Calculated properties

crystal & symmetry & case & functional & remark & result \\
\hline
amorphous oxide with a metal composition of In:Ga:Zn = 2:1:1 & - & O atom (neighbours Ga at 1.91 Å (which has 4 O), Zn at 1.99 Å (4 O), Zn at 2.09 Å (4 O), In at 2.24 Å (5 O); 2.89 Å from the defect) at an O vacancy (charge +1; the missing O was bonded to 2 In and 2 Zn; nearest metals Zn at 2.2 Å, In at 2.2 Å, In at 2.3 Å, Zn at 2.5 Å and Zn at 3.5 Å) & DFT-r2SCAN & a learned potential made the glass; it may ionize in a larger cell; this form is never the stable one in HSE06 & net s spin on the atom (in its PAW sphere) 0.006 electrons; net p spin on the atom (in its PAW sphere) 0.031 electrons \\
CH$_{3}$C(CH)(CH$_{3}$)NH$_{2}$(a) → CH$_{3}$C(C)(CH$_{3}$)NH$_{2}$(a) + H(a) on the Co(0001) facet & - & - & optB88-vdW//rev-vdW-DF2 & not checked against measurements & reaction energy (each species adsorbed separately) -0.23 eV \\
gas-phase reaction between MoOF$_{4}$ and SiH$_{4}$ yielding the addition product Mo(SiH$_{3}$)(OH)F$_{4}$ & - & - & PW6B95-D3(BJ)//ωB97X-D3(BJ) & not checked against measurements & activation enthalpy at 298 K (from separated reactants, singlet path) 218.3 kJ/mol \\
NO surface species on an Al$_{3}$Ta(110) slab with aluminum termination & - & - & rev-vdW-DF2 & - & zero-point energy change on adsorption 0.05 eV; work function change on adsorption (one adsorbate per 1.4 nm²) 0.34 eV; highest harmonic wavenumber of the adsorbate 820 cm-1 \\
monoclinic HfO$_{2}$ & P2$_{1}$/c & H at an interstitial site complexed with a F dopant on an O site (H$_\text{i}$–F$_\text{O}$), 3-fold Hf-coordinated O site, mean distance 2.08 Å, total magnetic moment 0 μB for q = 0 and 1 μB for q = -1 & DD-r2SCAN & one charge is never the lowest (negative U) & mass-weighted displacement ΔQ between the charge states (0/-1) 2.50 amu^½ Å; largest displacement of an atom between the charge states (0/-1) 0.20 Å \\
WC & P-6m2 & free-standing 1.17 nm thick (11-20) film, 8 atomic layers, 300 K, current along [1-100] & PBEsol + non-self-consistent spin-orbit coupling on rescaled r2SCAN geometries & not checked against measurements; functionals differ widely on its moments & ballistic conductance per width (Fermi level shifted by -0.2 eV) 4.07 G₀/nm; ballistic conductance per width (Fermi level shifted by -0.1 eV) 3.99 G₀/nm; ballistic conductance per width (Fermi level shifted by +0.1 eV) 5.31 G₀/nm; ballistic conductance per width (Fermi level shifted by +0.2 eV) 5.99 G₀/nm \\
CH$_{3}$CNCH$_{3}$ on Al-terminated θ-CuAl$_{2}$(001) & - & - & rev-vdW-DF2 & - & net Bader charge on the adsorbate -1.77 e; work function change on adsorption (one adsorbate per 1.46 nm²) -0.17 eV; highest harmonic wavenumber of the adsorbate 2989 cm-1 \\
the first intermediate in the aqueous cleavage of the Si-N bond of SiF3-N(SiH3)2 (a cluster model of silicon nitride) by HF2⁻ & - & 3 further explicit waters, etchant at 1 mol/L, associative path; at this point: adduct & ωB97M-V/SMD//B3LYP-D4 & - & Si-N Wiberg bond order (bond to the leaving group) 0.74; intrinsic atomic orbital charge on the central Si 1.99 e; intrinsic atomic orbital charge on the leaving N -1.34 e \\